Calculated properties

When Co_Si in Ba3SiO5 [I4/mcm, tetragonal] (1 in 4) is calculated with HSE06, the calculated energy of the lowest unoccupied state relative to the highest occupied state is 2.229 eV, the net spin magnetisation per cell is 5 Bohr magnetons and the maximum local spin moment is 3.150 Bohr magnetons.
We ran r²SCAN on neutral Vac_Ba in BaRuCoO5 [C2/c, monoclinic] (32-atom cell) (remark: doubtful) and found that its calculated energy of the lowest unoccupied state relative to the highest occupied state is 0.000 eV.
We ran BLYP on Cl_Se (site 1 of 2) in Hg4SSe3 [Pmn21, orthorhombic] (1 in 12) and found that its calculated energy of the lowest unoccupied state relative to the highest occupied state is 0.000 eV.
We ran r²SCAN on Pb_In in In2GaAsSb2 [I-4m2, tetragonal] (1 in 10) and found that its calculated energy of the lowest unoccupied state relative to the highest occupied state is 0.000 eV.
When CuTi2O5 [C2/c, monoclinic] is calculated with GGA-PBEsol, the calculated energy of the lowest unoccupied state relative to the highest occupied state is 0.389 eV.
When neutral In_Al (next to 4 P) in In5Al2P4Sb3 [Cm, monoclinic] (42-atom cell) is calculated with HSE06, the calculated energy of the lowest unoccupied state relative to the highest occupied state is 0.166 eV.
We ran GGA-PBEsol on In7GaAsSb7 [P1, triclinic] and found that its calculated energy of the lowest unoccupied state relative to the highest occupied state is 0.000 eV.
When Cu_Hg (site 8 of 8) in Cd2Hg8S5Se5 [Cm, monoclinic] (1 in 16) is calculated with vdW-DF2, the calculated energy of the lowest unoccupied state relative to the highest occupied state is 0.000 eV.
When Se_S (site 3 of 4) in a sheet of WReS4 (1 in 24) is calculated with HISS+SOC, the calculated energy of the lowest unoccupied state relative to the highest occupied state is 0.768 eV.
When Ca substituting for K in K2Li2ThS4 [C2/m] (1 in 8) is calculated with HSE06, the calculated energy of the lowest unoccupied state relative to the highest occupied state is 0.000 eV.
We ran HSE06 on Au_In (site 2 of 2) in gamma-InSe [R3m, rhombohedral] (25% Au) and found that its calculated energy of the lowest unoccupied state relative to the highest occupied state is 0.000 eV, its net spin magnetisation per cell is 0.002 Bohr magnetons and its maximum local spin moment is 0.002 Bohr magnetons.
We ran GFN1-xTB (tight binding) on As substituting for Si (site 1 of 7) in SnGe4Si7 [P3m1] (1 in 28) and found that its calculated energy of the lowest unoccupied state relative to the highest occupied state is 0.000 eV.